Calculated properties

Task: estimate the r²SCAN+rVV10 result for the nickel hafnium telluride NiHfTe2 (Cmce).
Answer: interband part of Im ε(ω) at a photon energy of 0.5 eV 15, interband part of Im ε(ω) at a photon energy of 0.75 eV 19, interband part of Im ε(ω) at a photon energy of 1 eV 12, interband part of Im ε(ω) at a photon energy of 1.25 eV 9.1, interband part of Im ε(ω) at a photon energy of 1.5 eV 9.1 and interband part of Im ε(ω) at a photon energy of 2 eV 12

Task: estimate the r²SCAN+U result for the calcium cobalt oxide Ca2CoO4 (Immm).
Answer: interband part of Im ε(ω) at a photon energy of 0.5 eV 4.5, interband part of Im ε(ω) at a photon energy of 0.75 eV 3.1, interband part of Im ε(ω) at a photon energy of 1 eV 3.2, interband part of Im ε(ω) at a photon energy of 1.25 eV 5.0, interband part of Im ε(ω) at a photon energy of 1.5 eV 5.7 and interband part of Im ε(ω) at a photon energy of 2 eV 5.5

Q: What does DFT-r2SCAN give for YRh4B4 (P42/n)?
A: The interband part of Im ε(ω) at a photon energy of 3 eV is 14 and the interband part of Im ε(ω) at a photon energy of 5 eV is 9.3.

Task: estimate the DFT-r2SCAN result for BaSrIn6 intermetallic (Pmm2).
Answer: interband part of Im ε(ω) at a photon energy of 0.5 eV 55, interband part of Im ε(ω) at a photon energy of 0.75 eV 47, interband part of Im ε(ω) at a photon energy of 1 eV 32, interband part of Im ε(ω) at a photon energy of 1.25 eV 27, interband part of Im ε(ω) at a photon energy of 1.5 eV 24 and interband part of Im ε(ω) at a photon energy of 2 eV 24

Task: estimate the DFT-r2SCAN result for MnAg2Zn4 intermetallic (Cmmm).
Answer: interband part of Im ε(ω) at a photon energy of 3 eV 10 and interband part of Im ε(ω) at a photon energy of 5 eV 3.8

Task: estimate the DFT-r2SCAN result for Nb3Mo3AlSn intermetallic (R3).
Answer: interband part of Im ε(ω) at a photon energy of 3 eV 22 and interband part of Im ε(ω) at a photon energy of 5 eV 11

Q: What does DFT-r2SCAN give for Mg2PtCu intermetallic (P4/mmm)?
A: The interband part of Im ε(ω) at a photon energy of 3 eV is 7.0 and the interband part of Im ε(ω) at a photon energy of 5 eV is 3.8.

Task: estimate the DFT-r2SCAN result for Rh3AuGa2 intermetallic (P4/mmm).
Answer: interband part of Im ε(ω) at a photon energy of 3 eV 11 and interband part of Im ε(ω) at a photon energy of 5 eV 5.5

Task: estimate the DFT-r2SCAN result for La2Ni2Pt5In (P4/mbm).
Answer: interband part of Im ε(ω) at a photon energy of 3 eV 15 and interband part of Im ε(ω) at a photon energy of 5 eV 8.4

Task: estimate the DFT-r2SCAN result for AlB2-type HfB2 (P6/mmm).
Answer: interband part of Im ε(ω) at a photon energy of 0.5 eV 16, interband part of Im ε(ω) at a photon energy of 0.75 eV 20, interband part of Im ε(ω) at a photon energy of 1 eV 24, interband part of Im ε(ω) at a photon energy of 1.25 eV 26, interband part of Im ε(ω) at a photon energy of 1.5 eV 26 and interband part of Im ε(ω) at a photon energy of 2 eV 22

Task: estimate the r²SCAN+rVV10 result for YbZn2Sb2 (P-3m1).
Answer: interband part of Im ε(ω) at a photon energy of 0.5 eV 13, interband part of Im ε(ω) at a photon energy of 0.75 eV 9.0, interband part of Im ε(ω) at a photon energy of 1 eV 8.5, interband part of Im ε(ω) at a photon energy of 1.25 eV 5.4, interband part of Im ε(ω) at a photon energy of 1.5 eV 4.6 and interband part of Im ε(ω) at a photon energy of 2 eV 7.2

Q: What does DFT-r2SCAN give for Pd12AlSn3 intermetallic (P4/mmm)?
A: The interband part of Im ε(ω) at a photon energy of 0.5 eV is 39, the interband part of Im ε(ω) at a photon energy of 0.75 eV is 32, the interband part of Im ε(ω) at a photon energy of 1 eV is 35, the interband part of Im ε(ω) at a photon energy of 1.25 eV is 47, the interband part of Im ε(ω) at a photon energy of 1.5 eV is 51 and the interband part of Im ε(ω) at a photon energy of 2 eV is 32.

Q: What does DFT-r2SCAN give for NiPd2Sn4 intermetallic (R-3m)?
A: The interband part of Im ε(ω) at a photon energy of 0.5 eV is 28, the interband part of Im ε(ω) at a photon energy of 0.75 eV is 45, the interband part of Im ε(ω) at a photon energy of 1 eV is 30, the interband part of Im ε(ω) at a photon energy of 1.25 eV is 21, the interband part of Im ε(ω) at a photon energy of 1.5 eV is 22 and the interband part of Im ε(ω) at a photon energy of 2 eV is 23.

Q: What does DFT-r2SCAN give for the calcium zinc silicide CaZnSi (P6_3/mmc)?
A: The interband part of Im ε(ω) at a photon energy of 0.5 eV is 1.2, the interband part of Im ε(ω) at a photon energy of 0.75 eV is 0.07, the interband part of Im ε(ω) at a photon energy of 1 eV is 0.19, the interband part of Im ε(ω) at a photon energy of 1.25 eV is 30, the interband part of Im ε(ω) at a photon energy of 1.5 eV is 24 and the interband part of Im ε(ω) at a photon energy of 2 eV is 28.

Q: What does r²SCAN+rVV10 give for In4As3Te (I-42m)?
A: The interband part of Im ε(ω) at a photon energy of 3 eV is 9.6 and the interband part of Im ε(ω) at a photon energy of 5 eV is 7.9.

Task: estimate the r²SCAN+rVV10 result for the hafnium bismuth telluride Hf3Bi2Te2 (C2/m).
Answer: interband part of Im ε(ω) at a photon energy of 0.5 eV 22, interband part of Im ε(ω) at a photon energy of 0.75 eV 14, interband part of Im ε(ω) at a photon energy of 1 eV 14, interband part of Im ε(ω) at a photon energy of 1.25 eV 14, interband part of Im ε(ω) at a photon energy of 1.5 eV 13 and interband part of Im ε(ω) at a photon energy of 2 eV 11

Task: estimate the DFT-r2SCAN result for the niobium tungsten antimonide Nb14WSb (Cmmm).
Answer: interband part of Im ε(ω) at a photon energy of 0.5 eV 137, interband part of Im ε(ω) at a photon energy of 0.75 eV 74, interband part of Im ε(ω) at a photon energy of 1 eV 50, interband part of Im ε(ω) at a photon energy of 1.25 eV 38, interband part of Im ε(ω) at a photon energy of 1.5 eV 29 and interband part of Im ε(ω) at a photon energy of 2 eV 23

Task: estimate the DFT-r2SCAN result for ScAg2Ga intermetallic (F-43m).
Answer: interband part of Im ε(ω) at a photon energy of 3 eV 8.8 and interband part of Im ε(ω) at a photon energy of 5 eV 8.3

Task: estimate the DFT-r2SCAN result for the hafnium zirconium indium carbide HfZr2InC (P4/mmm).
Answer: interband part of Im ε(ω) at a photon energy of 0.5 eV 12, interband part of Im ε(ω) at a photon energy of 0.75 eV 20, interband part of Im ε(ω) at a photon energy of 1 eV 19, interband part of Im ε(ω) at a photon energy of 1.25 eV 16, interband part of Im ε(ω) at a photon energy of 1.5 eV 14 and interband part of Im ε(ω) at a photon energy of 2 eV 15

Q: What does r²SCAN+rVV10 give for Cs2CuAmCl6 (Fm-3m)?
A: The interband part of Im ε(ω) at a photon energy of 3 eV is 0.07 and the interband part of Im ε(ω) at a photon energy of 5 eV is 0.70.

Q: What does DFT-r2SCAN give for CaCuAu4 intermetallic (C2/m)?
A: The interband part of Im ε(ω) at a photon energy of 0.5 eV is 71, the interband part of Im ε(ω) at a photon energy of 0.75 eV is 52, the interband part of Im ε(ω) at a photon energy of 1 eV is 42, the interband part of Im ε(ω) at a photon energy of 1.25 eV is 30, the interband part of Im ε(ω) at a photon energy of 1.5 eV is 23 and the interband part of Im ε(ω) at a photon energy of 2 eV is 13.

Q: What does DFT-r2SCAN give for Zr5Fe4Rh intermetallic (P4/mmm)?
A: The interband part of Im ε(ω) at a photon energy of 0.5 eV is 78, the interband part of Im ε(ω) at a photon energy of 0.75 eV is 30, the interband part of Im ε(ω) at a photon energy of 1 eV is 27, the interband part of Im ε(ω) at a photon energy of 1.25 eV is 26, the interband part of Im ε(ω) at a photon energy of 1.5 eV is 24 and the interband part of Im ε(ω) at a photon energy of 2 eV is 19.

Task: estimate the r²SCAN+rVV10 result for Y6Si2Te3Se (C2/m).
Answer: interband part of Im ε(ω) at a photon energy of 0.5 eV 11, interband part of Im ε(ω) at a photon energy of 0.75 eV 3.6, interband part of Im ε(ω) at a photon energy of 1 eV 2.3, interband part of Im ε(ω) at a photon energy of 1.25 eV 5.0, interband part of Im ε(ω) at a photon energy of 1.5 eV 8.6 and interband part of Im ε(ω) at a photon energy of 2 eV 9.1

Task: estimate the DFT-r2SCAN result for CuSiP2 (I-42d).
Answer: interband part of Im ε(ω) at a photon energy of 3 eV 4.3 and interband part of Im ε(ω) at a photon energy of 5 eV 9.9